DFT results

When GaIn3Sb4 (No. 215) is calculated with PET-MAD-S 1.6 (machine-learned potential), the minimum optical phonon frequency ω_min at the Γ point (imaginary modes negative) is 43.95 cm-1, the mean phonon thermal conductivity κph at a temperature of 300 K is 12.11 W/m-K and the average lattice thermal conductivity of the isotopically pure crystal at room temperature is 12.18 W/m-K.
We ran HSE06 hybrid DFT on BeAg2TiS4 (I-42m) (-3% uniaxial strain along [100]) and found that its minimum optical phonon frequency ω_min at the Γ point (imaginary modes negative) is 51.16 cm-1.
We ran HSE06 hybrid DFT on CuScSi (No. 194) (+1.6% biaxial strain in the (0001) plane, other dimensions held) and found that its minimum optical phonon frequency ω_min at the Γ point (imaginary modes negative) is -156.1 cm-1.
When Pd3Mo (No. 59) is calculated with HSE06 hybrid DFT, the minimum optical phonon frequency ω_min at the Γ point (imaginary modes negative) is 102.5 cm-1.
When SnHgCu2Te4 (No. 121) (+2.25% biaxial strain in the (001) plane, other dimensions held) is calculated with r2SCAN meta-GGA, the minimum optical phonon frequency ω_min at the Γ point (imaginary modes negative) is 37.64 cm-1.
We ran GGA-PBEsol on VAlO4 (No. 216) (+2% biaxial strain in the (001) plane) and found that its minimum optical phonon frequency ω_min at the Γ point (imaginary modes negative) is 48.50 cm-1.
We ran r2SCAN meta-GGA on PbNb2 (No. 139) and found that its minimum optical phonon frequency ω_min at the Γ point (imaginary modes negative) is 136.2 cm-1.
When SnZrSSe3 (No. 156) (at 2 GPa) is calculated with rVV10, the minimum optical phonon frequency ω_min at the Γ point (imaginary modes negative) is 29.57 cm-1.
When Pt2PdFe (No. 123) is calculated with EAM (force field), the minimum optical phonon frequency ω_min at the Γ point (imaginary modes negative) is 110.8 cm-1.
We ran r2SCAN meta-GGA on Ba2Rh2Zn (R-3m) and found that its minimum optical phonon frequency ω_min at the Γ point (imaginary modes negative) is 26.98 cm-1.
We ran GGA-PBEsol on BeHg2MgTe4 (No. 115) and found that its minimum optical phonon frequency ω_min at the Γ point (imaginary modes negative) is 23.25 cm-1.
When MoW3NbC5 (No. 156) is calculated with PET-OMat-S (machine-learned potential), the minimum optical phonon frequency ω_min at the Γ point (imaginary modes negative) is 89.12 cm-1.
When Pt5Rh (No. 12) (+2.4% uniaxial strain along [100]) is calculated with r2SCAN meta-GGA, the minimum optical phonon frequency ω_min at the Γ point (imaginary modes negative) is 81.12 cm-1.
We ran BLYP on R-Nb2O5 (No. 12) (-3% uniaxial strain along [001]) (remark: doubtful) and found that its minimum optical phonon frequency ω_min at the Γ point (imaginary modes negative) is 83.34 cm-1.
We ran MACE-MPA-0 (machine-learned potential) on Mn3Nb2Ge (No. 166) and found that its minimum optical phonon frequency ω_min at the Γ point (imaginary modes negative) is 83.28 cm-1.
When MgBaAsBr (No. 129) (+1% biaxial strain in the (110) plane) is calculated with PET-OMAD-S (machine-learned potential), the minimum optical phonon frequency ω_min at the Γ point (imaginary modes negative) is 37.98 cm-1.
We ran DFT-LDA on ZnAt2 (P42/nmc) and found that its minimum optical phonon frequency ω_min at the Γ point (imaginary modes negative) is 21.24 cm-1.
When CuAl2-type CuIn2 (+3% shear strain between [001] and [100]) is calculated with MACE-MPA-0 (machine-learned potential), the minimum optical phonon frequency ω_min at the Γ point (imaginary modes negative) is 60.72 cm-1.
When zinc-blende BP (No. 216) (+4.5% shear strain between [110] and [001]) is calculated with AM05, the minimum optical phonon frequency ω_min at the Γ point (imaginary modes negative) is 806.3 cm-1.
We ran MACE-MPA-0 (machine-learned potential) on Ti2TaAl (Fm-3m) and found that its minimum optical phonon frequency ω_min at the Γ point (imaginary modes negative) is 161.4 cm-1.
When InAgCl4 (No. 82) (at 3 GPa) is calculated with DFT-LDA, the minimum optical phonon frequency ω_min at the Γ point (imaginary modes negative) is 39.52 cm-1.
When Ni5Ta (No. 65) (-1.5% biaxial strain in the (001) plane) is calculated with GGA-PBEsol, the minimum optical phonon frequency ω_min at the Γ point (imaginary modes negative) is 150.9 cm-1.
When Ge2SeTe (No. 160) (+1.5% uniaxial strain along [1-100]) is calculated with rVV10, the minimum optical phonon frequency ω_min at the Γ point (imaginary modes negative) is 43.70 cm-1.
When double perovskite La2MgGeO6 (at 5 GPa) is calculated with HSE06 hybrid DFT, the minimum optical phonon frequency ω_min at the Γ point (imaginary modes negative) is 37.97 cm-1.
When MnTi7Ge4 (No. 12) (+1.6% biaxial strain in the (001) plane) is calculated with PET-OMAD-S (machine-learned potential), the minimum optical phonon frequency ω_min at the Γ point (imaginary modes negative) is 31.21 cm-1.
We ran GGA-PBEsol on AlCu5Hf (No. 123) and found that its minimum optical phonon frequency ω_min at the Γ point (imaginary modes negative) is -75.59 cm-1.
When Bi2Cu2O2SSe (No. 99) is calculated with HSE06+D3(BJ), the minimum optical phonon frequency ω_min at the Γ point (imaginary modes negative) is 58.51 cm-1.
When Ag2Cd2In2TeSe5 (P1) (on the lattice of Ag2Zn2In2TeSe5) is calculated with GGA-PBEsol, the minimum optical phonon frequency ω_min at the Γ point (imaginary modes negative) is 13.55 cm-1.
When Cu3TaS2Te2 (Cmm2) (at 2 GPa) is calculated with GGA-PBEsol, the minimum optical phonon frequency ω_min at the Γ point (imaginary modes negative) is 66.11 cm-1, the one-third of the trace of the high-frequency dielectric tensor is 8.926 and the n_avg (long-wavelength limit, mean over directions) is 2.988.
When CuAuMg4 (No. 97) is calculated with r2SCAN meta-GGA, the minimum optical phonon frequency ω_min at the Γ point (imaginary modes negative) is 109.2 cm-1.
When Cu2HgSiSTe2Se (Cm) (+1.2% shear strain between [001] and [010]) is calculated with PET-OMat-S (machine-learned potential), the minimum optical phonon frequency ω_min at the Γ point (imaginary modes negative) is 20.64 cm-1.
We ran GGA-PBEsol on Co3La2Ge (No. 166) (on the lattice of La2Rh3Ge) and found that its minimum optical phonon frequency ω_min at the Γ point (imaginary modes negative) is -49.64 cm-1.